Mg3Zn2O5 in C2/m by rigid-ion Morse (force field) → G_VRH 105.3 GPa, Hill-averaged Young's modulus 263.6 GPa
YAlN2 in R-3m, (11-20) surface, 9.6 Å film by PBEsol → surface energy 1.91 J m-2
6H-SiC in P6_3mc, hexagonal, neutral missing C atom (site 2 of 3), supercell size: 48 atoms, chemical potential limit: C-rich by PET-OMat-S+D3(BJ) (machine-learned potential) → formation energy 3.66 eV
tungsten vanadium sulfide WVS4 in P-6m2, hexagonal, neutral vanadium-on-W antisite defect, 24-atom simulation cell, with respect to the elemental phases by r2SCAN (remark: doubtful: it includes the strain energy of another functional's geometry) → formation energy -0.22 eV
zinc-blende MgO by r2SCAN → cell length a 4.558 angstrom, volumetric mass density 2.827 g/cm3, mean nearest-neighbour (NN) spacing 1.974 angstrom, minimum distance between any two atoms 1.974 angstrom; vs experiment: MgO (periclase, Fm-3m): density 3.58 g/cm³ (298 K)
LiAg intermetallic in P6_3/mmc, hexagonal, (10-10) surface, 7.6 Å thick layer by PBE → mean nearest-neighbour (NN) spacing 2.729 angstrom, slab thickness between the outermost nuclei 7.112 angstrom, minimum distance between any two atoms 2.662 angstrom
Ti2SiGe3 in C2, (100) surface, 6.5 Å film by PBEsol (remark: doubtful: it includes the strain energy of another functional's geometry) → surface energy 1.69 J m-2
(001)-oriented ordered Hf0.5Ti0.5O2 surface in P2/c, monoclinic, 10.2 Å thick layer by r2SCAN → theoretical direct band gap 3.229 eV